Computed values

At the LDA level, Bi<sub>2</sub>Hg<sub>3</sub> [No. 224] shows a formation enthalpy of 0.24 eV per atom.